Computed values

r²SCAN run on Cs2Li14Pb3O14 in Immm finished: rms displacement at 298 K (Pb, a) = 0.063 Å, rms displacement at 298 K (Pb, b) = 0.069 Å, rms displacement at 298 K (Pb, c) = 0.063 Å, rms displacement at 298 K (O, a) = 0.081 Å, rms displacement at 298 K (O, b) = 0.089 Å, rms displacement at 298 K (O, c) = 0.089 Å